First-principles data

compound & symmetry & case & theory & remark & result & expt. \\
\hline
FrCuO2 & Cmcm & - & TM & doubtful: it includes the strain energy of another functional's geometry & heat of formation -1.0 eV per atom & - \\
In2SeS(110) surface & Pmn2_1 & 7.6 Å thick layer & HSE12 & doubtful: it includes the strain energy of another functional's geometry & surface energy γ 0.5 J/m² & - \\
SrMg4Ge3 & P4/mmm & - & optB86b-vdW & - & average DOS within approximately ±0.4 eV of the Fermi level 0.191 states/eV per atom & - \\
cubic Laves phase ScIr2 & - & substitutional Lu on the Sc site (LuSc), 1/8 substitution & TPSS & - & average DOS within approximately ±0.4 eV of the Fermi level 0.791 states/eV per atom & - \\
AuAg2GeSe4 & I-4 & substitutional Li on the Ag site (LiAg) (site 2 of 2), 1/8 substitution & AM05 & doubtful: it includes the strain energy of another functional's geometry & substitution energy E_sub -1.8 eV & - \\
TeSe2 & R-3m & - & MGGAC & - & calculated lowest direct band-gap energy E_dir 0.744 eV & - \\
HfTiNiSi3 & Pm & - & DFT (r2SCAN) & - & atomic volume 15 Å3/atom & - \\
In2Al2PSb3 & Pm & neutral missing Sb atom (VSb) (site 1 of 3), 32-atom supercell & hybrid DFT (HSE06) & - & calculated max. energy gap near E_F 0.382 eV; calculated E_LUMO − E_HOMO 0.000 eV & - \\
CrB-type ZrSi & - & substitutional Mn on the Si site (MnSi), 1/12 substitution & HISS & - & average DOS within approximately ±0.4 eV of the Fermi level 0.273 states/eV per atom; spin polarisation near the Fermi level 4.95 %; net magnetic moment of the simulation cell (spin only) 4.469 Bohr magnetons; largest local spin magnetic moment μ_spin 4.160 Bohr magnetons & - \\
AgInZrTe3(010) surface & P2_1/m & 6.1 Å thick layer & DFT (PBEsol) & - & work function Φ 4.7 eV & - \\
Ta2NbCN2 & P3m1 & substitutional P on the N site (PN) (next to 6 Ta), 1/8 substitution & MS-PBEl & - & substitution energy E_sub 2.4 eV & - \\
Ag5Al & P4/mmm & neutral missing Ag atom (VAg) (site 2 of 3), 24-atom simulation cell, Ag-rich chemical potentials & hybrid DFT (HSE06) & doubtful: it includes the strain energy of another functional's geometry & defect formation enthalpy ΔH_f 0.8 eV & - \\
UMnO4 & Imma & - & PBE0 & - & calculated E_LUMO − E_HOMO 1.777 eV; largest local spin magnetic moment μ_spin 4.451 Bohr magnetons & - \\
MgZnGa2Al2O8 & Imm2 & - & PBE0 & - & calculated max. energy gap near E_F 6.154 eV; calculated E_LUMO − E_HOMO 6.154 eV & - \\
3R-NbSe2 & - & substitutional Ta on the Nb site (TaNb), doped with 14.3% tantalum & r2SCAN+D3(BJ) & doubtful: the cells may differ in a second way, such as a distortion that only some of them made, so their differences needn't come from the stated change & average DOS within approximately ±0.4 eV of the Fermi level 0.655 states/eV per atom & - \\
Hf4InGa & P4/mcc & neutral missing In atom (VIn), 24-atom supercell & DFT (PBEsol) & - & average DOS within approximately ±0.4 eV of the Fermi level 0.998 states/eV per atom & - \\
stannite Cu2CdSiTe4 & I-42m & substitutional Hg on the Cd site (HgCd), 1/4 substitution & DFT (r2SCAN) & - & a 6.152 Å; unit cell dimension c 11.84 Å; average bond length at the dopant site (4 nearest neighbors) 2.850 Å; ΔV_atom/V_atom 0.017 % & - \\
Sc3As2Se & Immm & (001) surface, 11.5 Å film & DFT (r2SCAN) & - & mean NN distance 2.682 Å; film thickness (nucleus to nucleus) 9.930 Å; shortest interatomic distance d_min 2.621 Å & - \\
Zr2TaWC4 & P2/m & - & r2SCAN+SOC & - & average DOS within approximately ±0.4 eV of the Fermi level 0.291 states/eV per atom & - \\
NaCl-type GdBi(001) surface & - & 12.6 Å thick layer & DFT (PBEsol) & - & surface energy γ 0.6 J/m² & - \\
anti-bixbyite Mg3N2 & - & - & DFT (r2SCAN) & - & a 9.917 Å & a = 9.96 Å (D5_3 (bixbyite type), diffraction) \\
Sc3HfN4 & Cmmm & - & BEEF-vdW & - & average DOS within approximately ±0.4 eV of the Fermi level 0.166 states/eV per atom & - \\
La2Pd6P & - & (0001)-oriented film, thickness ≈ 11 Å, indices referred to the ordered cell, Cu substituted for the outermost Pd & DFT (PBEsol) & - & average DOS within approximately ±0.2 eV of the Fermi level 0.507 states/eV per atom & - \\
HfRuPdGa & I-4m2 & - & PET-OMAD-S (machine-learned potential) & - & C44 82.36 GPa; ν_VRH 0.351; polycrystalline longitudinal elastic wave velocity v_l 4.608 km/s; speed of sound (shear waves, polycrystal) 2.209 km/s; Debye temperature derived from elastic moduli 297.6 K & - \\